formula; space group; case; method; remark; engineering shear strain at the peak stress [%]
C1 Si1; F4̄3m, No. 216; (111)[1̄1̄2] shear loading, all other σ_ij = 0; RPBE; not checked against measurements; 29.5
NiAl; Pm-3m; in shear on (123) along [11-1], other stresses relaxed; DFT (r2SCAN); not checked against measurements; 27
Al2O3; R-3c; corundum-type structure, in shear on (01-12) along [0-111], other stresses relaxed; RPBE; not checked against measurements; 15.8
La2 O3; P3̄m1, No. 164; A-type structure, in shear on (10-11) along [-12-10], other stresses relaxed; RPBE; "not checked against measurements; the indices depend on the axes' setting, which may be turned 180° about c from the usual one"; 37
N1 Ti1; Fm3̄m, No. 225; (111)[1̄1̄2] shear loading, all other σ_ij = 0; DFT (r2SCAN); "not checked against measurements; in r2SCAN an instability sets in before the peak"; 24.5
ZnO; P63mc; wurtzite structure, in shear on (10-10) along [0001], other stresses relaxed; RPBE; "not checked against measurements; in r2SCAN an instability sets in before the peak; the crystal gives way abruptly"; 35
Rh; Fm3̄m, No. 225; (111)[112̄] shear loading, all other σ_ij = 0; RPBE; not checked against measurements; 15.2
Fe; Im3̄m, No. 229; (110)[11̄1] shear loading, all other σ_ij = 0; DFT (r2SCAN); "not checked against measurements; functionals differ widely for this metal"; 17.5
W; Im-3m; in shear on (112) along [-1-11], other stresses relaxed; DFT (r2SCAN); not checked against measurements; 17.5
B2 Zr1; P6/mmm, No. 191; AlB₂ structure, sheared on the (101̄0) plane in the [1̄21̄0] direction, all other stresses zero; DFT (PBEsol); not checked against measurements; 20.2
Au; Fm3̄m, No. 225; (110)[001] shear loading, all other σ_ij = 0; RPBE; "not checked against measurements; in r2SCAN an instability sets in before the peak"; 15.7
Mg1 O1; Fm3̄m, No. 225; (111)[112̄] shear loading, all other σ_ij = 0; DFT (r2SCAN); "not checked against measurements; in r2SCAN an instability sets in before the peak"; 38.5
Mo; Im-3m; in shear on (001) along [100], other stresses relaxed; RPBE; not checked against measurements; 24.5